DFT results

| compound | symmetry | method | remark | result |
|---|---|---|---|---|
| tetragonal scandium orthoarsenate | #88 | mBEEF | - | directional harmonic mean hole mass ⟨1/mh*⟩⁻¹ 1.803 m_0 |
| Sr3BiBr3 | Pm-3m | r2SCAN | - | directional harmonic mean hole mass ⟨1/mh*⟩⁻¹ 0.336 m_0 |
| MgGa2Te2Se2 | C2 | rev-vdW-DF2 | - | directional harmonic mean hole mass ⟨1/mh*⟩⁻¹ 0.269 m_0 |
| MnHgCl2 | C2/m | r2SCAN | - | directional harmonic mean hole mass ⟨1/mh*⟩⁻¹ 0.799 m_0; G_VRH 6.71 GPa; VRH Young's modulus 17.22 GPa; largest on-site spin moment 4.556 μB; isotropic Poisson ratio (VRH) 0.283; speed of sound (longitudinal, polycrystalline) 2.107 km/s |
| rhombohedral ordered In0.25Al0.75P0.25Sb0.75 | #160 | r2SCAN | - | directional harmonic mean hole mass ⟨1/mh*⟩⁻¹ 0.212 m_0; highest Γ-point phonon frequency of the simulation cell 357.6 cm-1 |
| tetragonal silver lanthanum fluoride (AgLaF4) | #123 | r2SCAN | doubtful | directional harmonic mean hole mass ⟨1/mh*⟩⁻¹ 7.111 m_0 |
| monoclinic strontium gallium tantalum selenide (SrGaTaSe5) | #15 | HSE06 | doubtful: the gap is so narrow that the bands may be inverted | directional harmonic mean hole mass ⟨1/mh*⟩⁻¹ 0.152 m_0 |
| Fr2NaH3 | I4/mmm | PBEsol | - | directional harmonic mean hole mass ⟨1/mh*⟩⁻¹ 2.041 m_0; G_VRH 9.08 GPa; VRH Young's modulus 20.98 GPa; elastic modulus C11 19.14 GPa; elastic modulus C12 5.87 GPa |
| trigonal La4Sb2S3 | #164 | rVV10 | - | directional harmonic mean hole mass ⟨1/mh*⟩⁻¹ 0.461 m_0; elastic modulus C11 79.55 GPa; elastic modulus C12 31.08 GPa; elastic modulus C13 21.57 GPa; elastic modulus C33 37.06 GPa |
| tetragonal Rb2CaCl2I2 | #139 | PBEsol | - | directional harmonic mean hole mass ⟨1/mh*⟩⁻¹ 1.187 m_0; G_VRH 7.95 GPa; VRH Young's modulus 20.58 GPa; elastic modulus C11 42.08 GPa; elastic modulus C12 9.97 GPa |
| trigonal ordered Ga0.5Al0.5P0.75Sb0.25 | #156 | MN15-L | doubtful: the gap is so narrow that the bands may be inverted | directional harmonic mean hole mass ⟨1/mh*⟩⁻¹ 0.225 m_0 |
| rhombohedral scandium aluminum nitride (Sc6AlN7) | #148 | EV93 | - | directional harmonic mean hole mass ⟨1/mh*⟩⁻¹ 0.385 m_0 |